| compound | space group | case | functional | remark | substitution energy [eV] |
|---|---|---|---|---|---|
| In8P4As3Sb | P3m1 | S_As (site 3 of 3), substituted fraction x = 1/9 | PBEsol | - | -0.04 |
| ordered In0.25Ga0.75As | Pm | Al_Ga (site 1 of 3), substituted fraction x = 1/12 | PBEsol+D3(BJ) | doubtful: it includes the strain energy of another functional's geometry | -0.22 |
| Ta-Rh compound TaRh | P4/nmm | Hf_Ta, substituted fraction x = 1/16 | r2SCAN | - | -0.19 |
| niobium arsenide (NbAs2) | C2/m | Ga_As (8-fold site), substituted fraction x = 1/24 | r2SCAN | - | 1.66 |